DFT results

formula  space group  functional  Fermi-level density of states [per eV per atom]
Pu5NaCl12  C2/m  r2SCAN+rVV10  0.71
cubic lutetium plutonium oxide (LuPu$_{2}$O$_{4}$)  Fd$\bar{3}$m  r2SCAN+U  0.054
orthorhombic magnesium antimonide (Mg$_{5}$Sb$_{4}$)  Cmce  DFT-r2SCAN  0.21
tetragonal CaRu$_{2}$SiP  I4mm  DFT-r2SCAN  0.53
Ca2Cu3Si2  C2/m  DFT-r2SCAN  0.40
rhombohedral intermetallic Co$_{3}$Ni$_{2}$  R$\bar{3}$m  DFT-r2SCAN  0.79
orthorhombic intermetallic Fe$_{5}$Ni$_{6}$Zn  Immm  DFT-r2SCAN  0.57
monoclinic cobalt titanium nitride (CoTi$_{5}$N$_{6}$)  C2/m  DFT-r2SCAN  0.35
tetragonal nickel iridium zinc boride (Ni$_{2}$IrZnB)  P4/mmm  DFT-r2SCAN  0.13
Sr2Pd3Sn4Ge  P-4m2  DFT-r2SCAN  0.38
EuRuRhGe2  I-4m2  DFT-r2SCAN  0.61
monoclinic cobalt titanium selenide (CoTi$_{4}$Se$_{8}$)  C2/m  DFT-r2SCAN  0.35
monoclinic intermetallic Pd$_{2}$Ag$_{5}$Au$_{4}$  P2/m  DFT-r2SCAN  0.29
hexagonal intermetallic SrAg$_{6}$Ga$_{4}$  P$\bar{6}$m2  DFT-r2SCAN  0.36
orthorhombic W$_{6}$B$_{4}$C  Pbam  DFT-r2SCAN  0.29
YFeAl4  Pmma  DFT-r2SCAN  0.37
hexagonal holmium platinum arsenide (HoPtAs)  P6$_{3}$/mmc  DFT-r2SCAN  0.21
monoclinic intermetallic Pd$_{4}$CuSn  C2/m  DFT-r2SCAN  0.39
Sr2AuBi2  C2/m  r2SCAN+rVV10  0.13
rhombohedral potassium protactinium oxide (K$_{8}$PaO$_{6}$)  R$\bar{3}$  r2SCAN+rVV10  0.11
LaAg2SnGe  I4mm  DFT-r2SCAN  0.24
tetragonal ordered RuSn$_{0.5}$Ge$_{0.5}$  P4/mmm  DFT-r2SCAN  0.19
YMgRh  P-62m  DFT-r2SCAN  0.52
tetragonal intermetallic Fe$_{4}$NiPt$_{4}$  I4/mmm  DFT-r2SCAN  0.78
monoclinic intermetallic Ti$_{4}$MoBi  C2/m  DFT-r2SCAN  0.54
tetragonal intermetallic Mg$_{5}$Sn$_{4}$Bi  P4/mmm  DFT-r2SCAN  0.37
Ag4GaAl7  P-3m1  DFT-r2SCAN  0.29
tetragonal scandium iron boride (ScFe$_{4}$B$_{4}$)  P4$_{2}$/n  DFT-r2SCAN  0.38
rhombohedral intermetallic Mg$_{6}$RhIn  R$\bar{3}$m  DFT-r2SCAN  0.35
tetragonal intermetallic Nb$_{2}$Zn  P4$_{2}$/mnm  DFT-r2SCAN  0.81
tetragonal lanthanum palladium platinum phosphide (La$_{2}$Pd$_{4}$Pt$_{2}$P)  I4/mmm  DFT-r2SCAN  0.27
monoclinic rubidium manganese neptunium sulfide (RbMnNpS$_{4}$)  P2$_{1}$/m  r2SCAN+rVV10  0.13